1. gaseous Ta(NEt)H3, name: (ethylimido)trihydridotantalum: binary-encounter-Bethe (BEB) theory on G0W0 levels//ωB97X-D3(BJ) (remark: not checked against measurements) total electron-impact ionization cross section at 70 eV 14.7 Å², total electron-impact ionization cross section at 100 eV 14.1 Å², total electron-impact ionization cross section at 200 eV 11.0 Å², total electron-impact ionization cross section at 500 eV 6.40 Å², total electron-impact ionization cross section at 1000 eV 3.86 Å²
2. gaseous ZnH(OtBu), name: (tert-butoxo)hydridozinc: binary-encounter-Bethe (BEB) theory on G0W0 levels//ωB97X-D3(BJ) (remark: not checked against measurements) total electron-impact ionization cross section at 70 eV 16.4 Å², total electron-impact ionization cross section at 100 eV 16.3 Å², total electron-impact ionization cross section at 200 eV 13.6 Å², total electron-impact ionization cross section at 500 eV 8.46 Å², total electron-impact ionization cross section at 1000 eV 5.30 Å²
3. gaseous MnCl(CO)5, name: pentacarbonylchloromanganese: binary-encounter-Bethe (BEB) theory on G0W0 levels//ωB97X-D3(BJ) (remark: not checked against measurements) total electron-impact ionization cross section at 70 eV 21.2 Å², total electron-impact ionization cross section at 100 eV 21.7 Å², total electron-impact ionization cross section at 200 eV 18.7 Å², total electron-impact ionization cross section at 500 eV 11.7 Å², total electron-impact ionization cross section at 1000 eV 7.31 Å²
4. gaseous GeCl2(OH2), name: aquadichlorogermanium: binary-encounter-Bethe (BEB) theory on G0W0 levels//ωB97X-D3(BJ) (remark: not checked against measurements) total electron-impact ionization cross section at 70 eV 13.1 Å², total electron-impact ionization cross section at 100 eV 12.5 Å², total electron-impact ionization cross section at 200 eV 9.62 Å², total electron-impact ionization cross section at 500 eV 5.51 Å², total electron-impact ionization cross section at 1000 eV 3.30 Å²